## BaSrIn2 (P4/mmm)
r2SCAN results
V/N: 36.0 Å³/atom

## Ru<sub>3</sub>VTa<sub>4</sub> (P4/mmm)
r2SCAN results
Bader volume averaged over Ta sites: 14.4 Å³
Bader volume averaged over V sites: 11.5 Å³
Bader volume averaged over Ru sites: 18.5 Å³

## BaPdIn (P213)
r2SCAN results
interband contribution to ε<sub>2</sub> at 3 eV: 7.9
interband contribution to ε<sub>2</sub> at 5 eV: 2.8

## SnMg<sub>2</sub>Y (P4/mmm)
r2SCAN results
interband contribution to ε<sub>2</sub> at 3 eV: 12
interband contribution to ε<sub>2</sub> at 5 eV: 7.7

## Co3NiGa4 (P4/mmm)
r2SCAN results
calculated band gap: 0.00 eV

## Pb<sub>4</sub>CaTe<sub>5</sub> (I4/mmm)
r2SCAN+rVV10 results
average net Bader charge per Ca atom: 1.48 e
average net Bader charge per Pb atom: 0.77 e
average net Bader charge per Te atom: -0.91 e

## CuKFr<sub>2</sub>F<sub>6</sub> (Fm-3m)
r2SCAN results
formation energy: -2.56 eV/atom

## CaIrIn (Pnma)
r2SCAN results
Bader volume averaged over Ca sites: 13.7 Å³
Bader volume averaged over Ir sites: 30.7 Å³
Bader volume averaged over In sites: 21.1 Å³

## C3H11N6O3PS2 (P-1)
r2SCAN+rVV10 results
per-atom electron population of the occupied O(2p) states: 4.7
centre of gravity of the occupied O 2p states with respect to the top of the valence band: -3.59 eV
per-atom electron population of the occupied N(2p) states: 4.0
centre of gravity of the occupied N 2p states with respect to the top of the valence band: -6.13 eV
per-atom electron population of the occupied S(3p) states: 4.6
centre of gravity of the occupied S 3p states with respect to the top of the valence band: -1.36 eV

## SnCa<sub>2</sub>P (Cmcm)
r2SCAN+rVV10 results
elastic tensor component C<sub>44</sub>: 25.5 GPa
elastic tensor component C<sub>55</sub>: 15.0 GPa
elastic tensor component C<sub>66</sub>: 16.8 GPa

## InPtLa<sub>4</sub> (F-43m)
r2SCAN results
N(E<sub>F</sub>): 0.96 per eV per atom

## Sn<sub>3</sub>AgY<sub>2</sub> (Fmmm), 119Sn Mössbauer effect
r2SCAN results
average Mössbauer isomer shift (IS) referenced to CaSnO<sub>3</sub> or SnO<sub>2</sub>: 1.99 mm/s

## LaCaON (Pmma)
HSE06 results
calculated E<sub>g</sub>^dir: 2.36 eV
calculated energy gap including spin-orbit interaction: 2.31 eV

## Sn<sub>4</sub>Ca<sub>3</sub>Te<sub>8</sub> (C2/m)
r2SCAN+rVV10 results
calculated band gap: 0.00 eV

## C7H3AgN2O6 (P21/c)
r2SCAN+rVV10 results
elastic tensor component C<sub>44</sub>: 10.2 GPa
elastic tensor component C<sub>55</sub>: 27.4 GPa
elastic tensor component C<sub>66</sub>: 8.6 GPa
elastic tensor component C<sub>15</sub>: 12.0 GPa
elastic tensor component C<sub>25</sub>: -3.3 GPa
elastic tensor component C<sub>35</sub>: 36.9 GPa

## Tl2PbCl2F2 (I4/mmm)
r2SCAN+rVV10 results
E(VB) − E(VB−1): 2.03 eV

## ThAg<sub>2</sub>Tl<sub>2</sub>S<sub>4</sub> (C2/m)
r2SCAN+rVV10 results
E(VB) − E(VB−1): 0.07 eV

## Mn<sub>4</sub>Cu<sub>3</sub>AgO<sub>12</sub> (Im-3)
r2SCAN+U results
average net Bader charge per Ag atom: 0.90 e
average net Bader charge per Cu atom: 1.25 e
average net Bader charge per Mn atom: 2.04 e
average net Bader charge per O atom: -1.06 e

## AgAuTe2 (P4/mmm)
r2SCAN results
L*: 71
CIE 1976 a* coordinate: 6
CIELAB b*: -10
CIELAB chroma: 12

## SnPd<sub>3</sub>Sc (Cmcm)
r2SCAN results
optical absorption per unit volume of a small spherical particle in water between 400 and 700 nm: 18 μm²/μm³
optical absorption per unit volume of a small spherical particle in water between 700 and 1350 nm: 6.8 μm²/μm³

## Nb2Ni3Cu (P63/mmc)
r2SCAN results
L*: 84
CIE 1976 a* coordinate: 0.00
CIELAB b*: 6
CIELAB chroma: 6

## C<sub>6</sub>H<sub>9</sub>ClN<sub>2</sub>O<sub>2</sub> (C2/c)
r2SCAN+rVV10 shifted to the HSE06 gap results
photon energy hν at the 1 per micron onset of direct absorption: 5.66 eV
calculated offset of the absorption onset above the band gap: 0.20 eV
photon energy hν at the 10 per micron onset of direct absorption: 5.79 eV
α at 589 nm (direct transitions only): 0.00 per μm
ideal solar conversion efficiency of a 0.5 micron thick PV cell without phonon-assisted absorption: 0.0 %

## cryolite-type sodium hexafluoromanganate(III)
r2SCAN+U results
magnetization: 0.38 T

## InPt<sub>4</sub>Pd<sub>3</sub> (I4/mmm)
r2SCAN results
spectral width of the indefinite-permittivity range: 0.00 eV
average interband contribution to Im(ε) in the 800–2500 nm range: 58

## La3IrAg2 (Cmmm)
r2SCAN results
average interband contribution to Im(ε) in the 800–2500 nm range: 31

## C6H12Cl2MnN4O2 (P21/c)
HSE06 results
calculated E<sub>g</sub>^dir: 5.02 eV

## Mo<sub>3</sub>SeCl<sub>7</sub> (P3m1)
r2SCAN+U+rVV10 results
average net Bader charge per Mo atom: 1.61 e
average net Bader charge per Se atom: -0.63 e
average net Bader charge per Cl atom: -0.60 e

## TmTbH<sub>2</sub>Br<sub>4</sub> (P-6m2)
r2SCAN+rVV10 results
electron effective mass: 1.40 m0

## BiSb<sub>5</sub> (Cc)
r2SCAN+rVV10 results
Bader volume averaged over Bi sites: 31.8 Å³
Bader volume averaged over Sb sites: 31.6 Å³

## Pd<sub>3</sub>HfSc (C2/m)
r2SCAN results
scandium 3d density of states at the Fermi energy per eV per scandium atom: 0.43
hafnium 5d density of states at the Fermi energy per eV per hafnium atom: 0.75
palladium 4d density of states at the Fermi energy per eV per palladium atom: 0.13

## SrCrAsO6 (P312)
r2SCAN+U results
conduction-band effective mass parallel to the ab plane: 5.5 m0
electron m* (∥ c): 5.9 m0

## Cu<sub>2</sub>GdCeO<sub>2</sub>Se<sub>2</sub> (P4mm)
r2SCAN results
m(Ce): -0.92 Bohr magnetons
m(Gd): 6.84 Bohr magnetons